Simulation summary

NbFe (space group Pm-3m)
functional: DFT (r2SCAN)
incompressibility: 171 GPa